[r2SCAN ΔSCF] cubic Y2O3 (Ia-3), Sb replacing Y, charge +2, on the Y site with 6 O at 2.28 Å, atom: O with 1 Sb at 2.03 Å and 3 Y at 2.35 to 2.43 Å, 2.0 Å from the defect (remark: such values missed their lab check): core-level O 1s binding-energy shift (relative to the perfect crystal) = 1.30 eV, initial-state part of the O 1s shift (relative to the perfect crystal) = 1.36 eV, final-state (screening) part of the O 1s shift (relative to the perfect crystal) = -0.06 eV
[PBE0-D3(BJ)//ωB97X-D3(BJ)] loss of O2CH from Ru(O2CH)3 to give Ru(O2CH)2 in the gas phase (remark: not checked against measurements): bond dissociation energy at 0 K = 3.14 eV
[HSE06 + Boltzmann transport with a constant mean free path] NbAu2 (P6/mmm), r2SCAN structure (remark: not checked against measurements; the lattice has imaginary phonons at 295 K in one or more functionals): transverse orbital magnetoresistance Δρ/ρ (averaged over three axes, with field times mean free path at 100 T nm) = 0.85 %, transverse orbital magnetoresistance Δρ/ρ (averaged over three axes, with field times mean free path at 1000 T nm) = 39 %, longitudinal orbital magnetoresistance Δρ/ρ (averaged over three axes, with field times mean free path at 100 T nm) = 0.13 %, longitudinal orbital magnetoresistance Δρ/ρ (averaged over three axes, with field times mean free path at 1000 T nm) = 2.3 %
[ωB97M-V//ωB97X-D3(BJ)] gaseous MoO2(NH2), name: amidodioxomolybdenum (remark: not checked against measurements): vertical ionization energy = 8.91 eV, adiabatic ionization energy = 8.61 eV, vertical electron affinity = 1.51 eV, adiabatic electron affinity = 1.71 eV, anion vertical detachment energy = 1.77 eV
[PBE0-D3(BJ)] gas-phase reaction Ge(NMe2)(OiPr)3 → Ge(NMe2)(OiPr)2 + OiPr: Ge-O distance to the leaving ligand in the reactant = 1.761 Å, total Wiberg-Mayer bond order to the leaving ligand = 0.76, relaxed force constant of the bond that breaks = 385 N/m, Bader charge on the leaving ligand in the reactant = -0.64 e, electronic dissociation energy to unrelaxed fragments = 404 kJ/mol
[ωB97M-V/SMD//B3LYP-D4 with 12 explicit outer waters] H⁺-consuming complexation of aqueous [Ti(OH)4(H2O)2] by CH3O3S⁻ yielding [Ti(CH3O3S)(OH)3(H2O)2] and H2O, ligand, in any protonation state: methanesulfonate (remark: not checked against measurements, and ωB97M-V/SMD's mean absolute error on binding constants is 1.8 log units): log10 of the equilibrium constant at 25 °C = 6.9, standard Gibbs energy of reaction at 25 °C = -39.7 kJ/mol
[r2SCAN+rVV10 on r2SCAN geometries] interstitial Mo in amorphous SiOCN containing 11% H, in charge state 0, mean value across supercells (remark: not checked against measurements; the glass is a bond-switching model; a lower path may be missing; an electronic state is unsure): barrier to migrate 10 Å from its lowest site = 2.77 eV
[rev-vdW-DF2] reaction Mo((CH3)3CN)2(CH3NCH2)(N(CH3)2)* → Mo((CH3)3CN)2(N(CH3)2)* + CH3NCH2* on Si-terminated tetragonal MoSi2(112): Mo-N distance in the transition state (breaking bond) = 3.62 Å, magnitude of the transition state's imaginary frequency (rigid slab) = 64 cm-1, net Bader charge on the adsorbate in the transition state = -1.62 e, zero-point correction to the forward barrier = -0.07 eV
[HSE06 ΔSCF on r2SCAN geometries] 4H-SiC (P63mc), antisite C on the Si sublattice adjacent to F replacing C, 4H polytype, charge +3, on the Si site with 4 C at 1.88 to 1.89 Å and the C site with 4 Si at 1.88 to 1.90 Å, atom: Si with 3 C at 1.82 to 1.83 Å and 1 F at 1.95 Å, 2.0 Å from the defect (remark: such values missed their lab check; the frozen core may make Si's shifts 10 to 20% too large): core-level Si 2p binding-energy shift (relative to the same site in the perfect crystal) = 2.26 eV, core-level Si 2p binding-energy shift (relative to the mean over Si's sites in the perfect crystal) = 2.24 eV
[r2SCAN+rVV10] HI adsorbate on the clean (0001) surface of cobalt, not dissociated, surface concentration 1.19E14 cm-2 (remark: at best metastable, as a reacted form is lower in r2SCAN+rVV10): shortest bond from adsorbate I to surface Co = 2.66 Å, largest change in I-H bond length on adsorption = 0.059 Å
[rev-vdW-DF2] Ru(CH2CHCHCH) adsorbed on Ru(0001): net Bader charge on the adsorbate = -0.41 e, work function change on adsorption (one adsorbate per 1.02 nm²) = -0.72 eV, highest harmonic wavenumber of the adsorbate = 3083 cm-1
[CCSD(T)//ωB97X-D3(BJ)] the gas-phase ion-pair formation e⁻ + ScI2(OH) → ScI(OH)⁺ + I⁻ + e⁻ (remark: not checked against measurements): thermochemical threshold energy at 0 K = 7.38 eV